Calculated properties

According to HISS, MoWB in P4/mbm has an electronic DOS in a window of about ±0.4 eV centered on the Fermi energy of 0.397 states/eV per atom. At the MACE-MPA-0 (machine-learned potential) level, RhFeLa2Ge4 in Amm2, no. 38 (biaxially strained by -0.75% in the (010) plane) shows a V/N of 20 Å^3/atom.